Formula	Space group	Case	Functional	Remark	Result
orthorhombic RbNbS3	Cmc2_1, no. 36	-	r2SCAN	-	formation energy per atom -1.3 eV atom⁻¹
orthorhombic Mg2BPN4	Pmn2_1, no. 31	-	HSE06	-	formation energy per atom -0.8 eV atom⁻¹
trigonal GaSiS3	P-31m, no. 162	temperature: 300	Boltzmann equation in the hybrid HSE06+D3	-	average lattice thermal conductivity at 300 K from the Boltzmann transport equation (HSE06) 4.27 W/(m K); κ_L along the lowest-κ direction at 300 K (HSE06, BTE) 2.47 W/(m K); κ_L,max/κ_L,min at 300 K (HSE06, BTE) 2.09; average phonon linewidth-to-frequency ratio at 300 K from the Boltzmann transport equation with HSE06 3.11 %; fractional contribution of the wave-like channel to κ_ph at T = 300 K (BTE, HSE06 force constants) 5.82 %
Cu2CdIn2Se5	C2221	(111) surface	r2SCAN	-	surface energy γ 0.5 J/m2
inverse spinel NiAl2O4	Imma, no. 74	-	r²SCAN+U	-	shear modulus of elasticity 82 GPa; E 218 GPa
tetragonal Sc3Ni2	I4/mmm, no. 139	-	r2SCAN	-	atomic volume 18 A^3/atom
tetragonal LaZrIr	P4/nmm, no. 129	-	G0W0 from r²SCAN	-	G0W0 electron lifetime at 2 eV 8.3 fs; G0W0 electron inelastic scattering length at 2 eV 1.1 nm; G0W0 electron inelastic scattering length at 5 eV 0.3 nm; inelastic lifetime τ of 2 eV holes in the G0W0 approximation 6.0 fs; hole λ_inel (2 eV, G₀W₀) 1.31 nm
Ti3Sn2O10	Cmm2	-	evGW0 from r²SCAN	-	lowest direct quasiparticle bandgap at the evGW₀ level 3.97 eV
InNb2S4	Imm2	wavelength: 1240, thickness: 10	r²SCAN, for the best-conducting or the mean polarisation	above a zero of ε1 at 0.82 eV that is too damped to count	ħω_p of the lowest plasmon (most conductive polarisation or polarisation average) 8.64 eV
orthorhombic NaTeF5	Pnma, no. 62	-	the Bethe-Salpeter equation (on r²SCAN's bands)	-	S_1 exciton binding energy (BSE) 2.393 eV; exciton singlet–triplet splitting 1140.9 meV; polarization-maximized oscillator strength of the lowest bright excitonic transition 5.1 per nm³; total oscillator strength f_tot of the first bright exciton 1.72 per nm³; offset above S_1 of the lowest singlet exciton that is not optically dark 0.000 meV; E(first bright exciton) − E(S_1) 0.000 meV
MnFe3Ga2	C2/c	-	r²SCAN+DMFT at 600 K with a fixed double counting	-	resistivity change with the assumed scattering rate scaled by 0.1 4 %; DMFT-calculated S²/ρ in the PM phase at 600 K 0.0 μW/(cm K²); κ_e(600 K) from paramagnetic DMFT 10.0 W/(m K)
monoclinic TlPm3Te2	C2/c, no. 15	-	r²SCAN+rVV10	-	atomic volume 31 A^3/atom
Na3AlAs2	Ibam	temperature: 300, carriers: electrons, doping: 19	r2SCAN	-	electron drift mobility along the second-best axis at T = 300 K from AMSET 133 cm²/Vs; fraction of electron scattering due to polar phonons in the pure crystal at 300 K 100 %; 1/τ_POP (electrons, pure crystal, 300 K) 71.9 per ps; electron mobility at n = 10¹⁹ cm⁻³ and 300 K (AMSET) 280 cm²/Vs; n-type electrical conductivity from AMSET at a carrier density of 10¹⁹ cm⁻³ and T = 300 K 449 S/cm; peak n-type thermoelectric power factor S²σ at 300 K along the most favorable axis, from AMSET 20.5 μW/(cm K²)
monoclinic Ga3AsTe2Se	Cm, no. 8	(201)-oriented surface	r²SCAN+rVV10	-	surface energy γ 0.6 J/m2
monoclinic ScGa3N4	Cm, no. 8	-	r2SCAN	-	ρ 5.31 g/cm³; signed distance to the hull of all other phases (positive above) 135 meV atom⁻¹; cohesive energy E_c 4.86 eV atom⁻¹
hexagonal Sc2O2S	P6_3/mmc, no. 194	-	r²SCAN with independent particles and HSE06's gap, where absorption reaches 1 per μm	by direct transitions alone, 0.63 eV above the indirect gap	E(α = 1 μm⁻¹) 3.81 eV
V8O	P42/mnm	-	r2SCAN	-	ρ 6.31 g/cm³; signed distance to the hull of all other phases (positive above) -32 meV atom⁻¹; cohesive energy E_c 4.99 eV atom⁻¹; DOS at E_F 0.80 per eV per atom
hexagonal Rb2HfSi3O9	P6_3/m, no. 176	-	r²SCAN, harmonic	-	min. optical phonon freq. at Γ (DFT-r2SCAN, neg. if imag.) 65 1/cm; r2SCAN wavenumber of the highest optical mode at Γ excluding the non-analytical term 1167 1/cm; lowest phonon frequency at cell-doubling wave vectors from r2SCAN (negative values denote imaginary modes) 32 1/cm; softest unstable phonon frequency calculated with the r2SCAN functional (negative, or 0 if there is none) 0 1/cm; upper limit of the r2SCAN phonon spectrum 1167 1/cm; mode-averaged phonon frequency ω_avg from the r2SCAN meta-GGA 437 1/cm
MgPd3Sn	C2/c	-	r2SCAN	-	rms Fermi velocity 8.75 10⁵ m/s; plasma frequency along the a axis 6.46 eV; plasma frequency ω_p along b 4.70 eV; ω_p,c 7.00 eV
tetragonal Mn4FeAl5	P4/mmm, no. 123	(110)-oriented surface	r2SCAN	-	E_vac − E_F 4.5 eV
La2InTe	P4/mmm	-	r²SCAN+rVV10	-	bulk modulus 55 GPa
InAsO3	R3m	-	DD-r²SCANH with spin-orbit coupling	-	theoretical band gap 5.9 eV
LuVO3 perovskite	-	-	Meep, on r²SCAN+U with the gap of HSE06	-	polarization contrast ratio of the wire grid at a wavelength of 248 nm 4.5 dB; wire-grid pass-axis transmission (248 nm) 85 %
rhombohedral SrAl2As2O7	R-3c, no. 167	-	r2SCAN	-	formation energy per atom -2.5 eV atom⁻¹